compound & system & functional & average Born effective charge of Hf [e] & average Born effective charge of Zr [e] & average Born effective charge of O [e] \\
\hline
ferroelectric Pca21-phase Hf$_{0.25}$Zr$_{0.75}$O$_2$ with uncompensated V_O (6.25% of O sites) & stress-free, one quasi-random Zr24Hf8O60 cell & r²SCAN+rVV10 & 5.49 & 5.05 & -2.75 \\